First-principles data

CH3CH2C(O)CHCHCHCH adsorbed on Ir(111) | r2SCAN+rVV10//rev-vdW-DF2 (remark: the same calculation in rev-vdW-DF2 missed its lab check) | E_form (ref. CH4(g), H2O(g), H2(g)) 5.81 eV
rutile TiO2 with 4 interstitial H and 1 Ti vacancy in 8 formula units, lowest-energy configuration found, zero stress, space group P1 | DFT-PBEsol (remark: not checked against measurements) | theoretical band gap E_g 2.3 eV
CuAl2 (space group I4/mcm), free-standing 1 nm diameter [100] nanowire, 33 atoms per repeat, as Al22Cu11, 300 K, current along the wire | DFT-r2SCAN (remark: not checked against measurements; partly reconstructed from the ideal cut) | ballistic conductance G_b with E_F shifted by -0.2 eV 5.90 G₀ | ballistic conductance G_b with E_F shifted by -0.1 eV 5.34 G₀ | ballistic conductance G_b with E_F shifted by +0.1 eV 4.14 G₀ | ballistic conductance G_b with E_F shifted by +0.2 eV 3.49 G₀
initially clean RuO2(110) with 0.9 nm⁻² of O replaced, each by 2 Cl, removal of one surface atom as RuCl(g), in-plane supercell area: 1.18 nm2 | RPBE//r2SCAN+rVV10 (remark: not checked against measurements; an upper bound; its electronic state is in doubt; r2SCAN+rVV10's magnetism here may be an artefact) | E_removal (easiest site found, any ligands from the surface) 5.49 eV
a 4-atom Sn cluster on bare Si(100), with buckled dimers (p(2×2)), lowest form found, unreacted with the surface | HSE06+D3(BJ)//r2SCAN+rVV10 (remark: the same calculation in r2SCAN+rVV10 missed its lab check; may include a change of the surface itself; the program warned about an electronic state; the flat form isn't level) | per-atom dissociation energy of the supported cluster into isolated adatoms 0.35 eV
amorphous Si44N62H26 (a model of SiN:H at 20 at.% H concentration), reaction Si-N + NH3 → Si-NH2 + H-N of one molecule with one Si-N bond, one typical bond, r = 1.71 Å, θ(Si–N–Si) = 111°/131° to it, nearest neighbors of attacked Si: 4 N, of leaving N: 3 Si | PBE0-D3(BJ) on r2SCAN+rVV10 geometries (remark: not checked against measurements; the glass is a bond-switching model) | reactant complex energy with respect to the isolated molecule and the empty glass 0.89 eV
cobalt disilicide (CoSi2) (space group #225), free-standing 0.75 nm thick (110) film, 4-atomic-layer slab, ordered F adsorption on the top side at a coverage of 5 × 10¹⁴ atoms/cm² | PBEsol on rescaled r2SCAN geometries | electronic density of states D(E_F) per atom of the conducting material 0.477 states/(eV atom)
reaction SnHCl3(g) + e⁻ → SnHCl2(g) + Cl⁻(g) | B2GP-PLYP-D3(BJ)//ωB97X-D3(BJ) (remark: not checked against measurements) | thermochemical threshold E_th(0 K) 0.18 eV
pristine Mo(110), reaction MoCl5 → MoCl4* + Cl* at a full inhibitor layer of bis(dimethylamino)dimethylsilane (bound by SiMe2(NMe2)2 → SiC6H17N2* + ½ H2; 2.0 per nm²), less one molecule per cell,, 1.54 nm² periodic slab, gas held at 10 Pa | transition-state theory on rev-vdW-DF2//r2SCAN+rVV10 (remark: not checked against measurements; an upper limit; with estimated vibrations) | log10 of the reactive sticking coefficient at 400 °C 0.0
gaseous YCp2(NiPr2) | PBE0-D3(BJ) | dipole moment of the molecule, μ 0.36 D | HOMO energy, E_HOMO -5.10 eV | theoretical frontier orbital energy gap 4.24 eV | zero-point vibrational energy (ZPVE) 945.8 kJ mol⁻¹ | S° at T = 298 K 606 J/(mol K) | harmonic wavenumber of the most intense infrared absorption 791 cm⁻¹
pristine InP (110) facet, surface In atom (bonded to 3 P, and to N of the adsorbate; 0.1 Å below the adsorbate-free surface's top heavy atom; one of 2 alike) beside the adsorbed product of the step Hf(NMe2)4 → Hf(NMe2)3* + NMe2*, 0.68 nm⁻² coverage | r2SCAN on r2SCAN+rVV10 geometries (remark: the product may have lower forms) | Bader atomic charge q(In) in the electronic ground state 1.12 e | final-state Bader charge of In, including the core-hole charge 1.30 e | highest minus lowest initial-state In 3d5/2 core-level shift (CLS) among like atoms 0.31 eV
free pair of neutral xenon and osmium atoms, lowest state found, referenced to the free atoms | scalar-relativistic r2SCAN (remark: not checked against measurements; lacks spin-orbit coupling, which matters here) | interatomic potential at 1.2 Å 140.0 eV | interatomic potential at 1.3 Å 91.94 eV | interatomic potential at 1.4 Å 60.31 eV | interatomic potential at 1.5 Å 39.76 eV | interatomic potential at 1.6 Å 26.32 eV | interatomic potential at 1.8 Å 11.36 eV
SiCl2* → SiCl* + Cl* on Co/Si-terminated CoSi(100) | optB88-vdW//rev-vdW-DF2 (remark: the same calculation in rev-vdW-DF2 missed its lab check; the saddle has no imaginary mode on a rigid slab) | E_a from the adsorbed reactant 0.22 eV | E_TS relative to the gas-phase reactant -2.07 eV
boron nitride (BN) (space group #216), F_N defect, zero net charge | PBEsol (partly with r2SCAN force constants) + T-matrix and Boltzmann transport (remark: the same calculation in r2SCAN missed its lab check; from a small supercell, whose images affect the defect strongly; rough, as a distortion around the defect is nearly unstable) | lattice thermal conductivity at 300 K for a defect concentration of 1 × 10¹⁷ cm⁻³ 865 W m⁻¹ K⁻¹ | 300 K lattice thermal conductivity at a defect density of 1E18 cm-3 842 W m⁻¹ K⁻¹ | phonon thermal conductivity at 300 K and a defect density of 1 × 10¹⁹ cm⁻³ 727 W m⁻¹ K⁻¹ | lattice thermal conductivity (LTC) with 1 × 10^20 defects/cm^3 at T = 300 K 388 W m⁻¹ K⁻¹ | lattice part of the thermal conductivity at 300 K with 1 × 10²¹ defects per cm³ 120 W m⁻¹ K⁻¹
C_i near the SiO2/4H-SiC interface on the polar c-plane faces, Si face ((0001)) of 4H-SiC under SiO2, 0.5 Å into the 4H-SiC from interface 1, q = +2: bonded to 2 C + 1 Si, q = -2: bonded to 1 C + 3 Si | DFT-HSE06 (remark: one site in one model; this method missed its lab check) | E(+1/0) − E_V, with E_V of amorphous SiO2 3.49 eV | depth of the (+1/0) defect level below the conduction band edge of amorphous SiO2 3.98 eV
gaseous GaMe2(OEt) | PBE0-D3(BJ) | Ga-L bond length (L bound through C) 1.953 Å | Ga-L bond length (L bound through O) 1.793 Å | IAO atomic charge at the Ga centre 1.03 e | atoms-in-molecules (AIM) charge of the central Ga atom 1.47 e